Computed values

## polar orthorhombic hafnium dioxide (Pca21, #29), sulfur at the oxygen position, Wyckoff 4a site, coordinated by 3 Hf and 1 O, mean neighbour distance 2.21 Å
r2SCAN results
Q_Bader(S), q = +6: 2.48 e